DFT results

formula; system; method; remark; shortest bond length Si-H [Å]; longest bond length Si-H [Å]; shortest bond length Si-Ti (to the surface) [Å]; longest bond length Si-Ti (to the surface) [Å]; height above the adsorbate-free surface's top heavy atom [Å]
clean TiN(100); "Si atom (in SiH3; bonded to 3 H, and to 2 Ti of the surface) of the adsorbed product of the step SiH3(NiPr2) → SiH3* + NiPr2*, 0.86 nm⁻² coverage"; r²SCAN+rVV10; the product may have lower forms; 1.51; 1.57; 2.64; 3.03; 2.4